DFT results

Within r²SCAN, Ca6As3P [Cm] (remark: doubtful: it includes the strain energy of another functional's geometry) is found to have a formation energy of -1.34 eV/atom.
Within r²SCAN, a sheet of Sn3S4Se2 (+1.5% biaxial strain in its plane) (remark: doubtful) is found to have an average electron effective mass of 0.37 m_0.
Within HISS, AuAl [P21/m] (+1% uniaxial strain along [001]) is found to have a DOS within ~0.2 eV of E$_{F}$ of 0.184 states/eV per atom.
triclinic C$_{4}$Br$_{4}$S$_{3}$ [P-1] ((010) plane strained biaxially by +1.5%, remaining dimensions unchanged) was studied in HSE06+D3, where its calculated lowest direct bandgap equals 2.805 eV.
cubic Pb$_{2}$HfSnO$_{6}$ [Fm-3m] was studied in HISS, where its calculated lowest direct bandgap equals 4.295 eV and its directional harmonic mean hole mass ⟨1/m$_{h}$*⟩⁻¹ equals 0.543 m_0.
rhombohedral PbCrF$_{6}$ [R-3m] was studied in GGA-PBEsol, where its mean atomic volume equals 12.7 Å^3/atom.
Within CHGNet 0.3.0 (machine-learned potential), HfTaO4 [P4/nmm] (at 10 GPa) is found to have a mean atomic volume of 10.3 Å^3/atom.
Within HSE06, monoclinic KFeSe$_{2}$ [C2/c] (under biaxial strain of -0.75% in the (001) plane) (remark: doubtful: the k-points may have missed a band edge, or a crossing of bands) is found to have a calculated energy gap of 2.01 eV.
hexagonal ZnSe (zinc(II) selenide) [P6$_{3}$/mmc] was studied in HSE06 (remark: doubtful: it includes the strain energy of another functional's geometry), where its formation energy equals -0.53 eV/atom. Measurements on ZnSe (F-43m) find a formation enthalpy of -163 kJ/mol (298 K).
tetragonal YBa2Cu3O6 [P4/mmm] was studied in mBEEF (remark: doubtful: it includes the strain energy of another functional's geometry), where its formation energy equals -2.13 eV/atom.
Within r²SCAN, cubic Np$_{3}$Se$_{4}$ [I-43d] (+2.4% axial strain in the [001] direction) is found to have a DOS within ~0.4 eV of E$_{F}$ of 0.562 states/eV per atom, a spin polarization around the Fermi energy of 74.37 % and a maximum local spin moment of 4.106 μ_B.
tetragonal BaV$_{4}$O$_{6}$ [P4/mmm] was studied in r²SCAN, where its mean atomic volume equals 10.9 Å^3/atom.